Simulation summary

[r2SCAN+U+rVV10, Reuss's bound at 300 K] Rb₂NiMnCl₆ (space group P4/mmm): K_R (300 K, r2SCAN+U) = 39 GPa
[r2SCAN+rVV10] Fe₂Ga₂S₅ (space group R-3m): maximum magnetic moment on an individual atom = 3.35 Bohr magnetons, volume magnetization μ_0M = 0.00 T
[r2SCAN+U] LiCrTcO₄ (space group P2₁): mean atomic volume = 10 Å^3/atom
[r2SCAN+U] MnScO₃ (space group R-3) (remark: the magnetic order is undecided): magnetic moment = 0.8 μB/atom